Crystal  Symmetry  System  Method  Remark  Result
L12 FePd3  Pm-3m, #221  (311) facet, t_film = 5.8 Å  HSE  doubtful: the cells may be in different spin or electronic states, so their differences needn't come from the stated change  WF 4.47 eV
MoRh2Co  I4/mmm  -  r²SCAN  -  theoretical E_gap 0.00 eV
rubidium lithium chromium iodide Rb2LiCrI6  P-3m1, #164  -  PBEsol+DMFT  -  highest long-lived on-site d-electron moment in the paramagnetic (PM) phase 3.373 μB; largest unscreened (instantaneous) d-shell local moment 3.553 μB
potassium lithium lanthanum iodide KLi2LaI6  R3, #146  -  MACE-MPA-0 (machine-learned potential)  -  E_f -1.52 eV/atom
scandium rhodium arsenide ScRh6As4  P-6m2, #187  Vac_As^× (6-fold site), pure-element reservoirs, 33-atom supercell  HSE  doubtful: it includes the strain energy of another functional's geometry  E_form 2.72 eV
AlAs5B2Ga2  R3m, #160  (11-20) facet, t_film = 3.7 Å  LDA  -  CBM depth below vacuum 4.06 eV
Ti3In intermetallic  Pm-3m, #221  (111) facet, t_film = 9.5 Å  HSE03  doubtful: it includes the strain energy of another functional's geometry  surface energy 1.76 J/m²
rhenium chromium oxide ReCr2O6  P4_2/mnm, #136  (100) facet, t_film = 9.0 Å  HSE  doubtful: the cells may be in different spin or electronic states, so their differences needn't come from the stated change  ionization energy 6.72 eV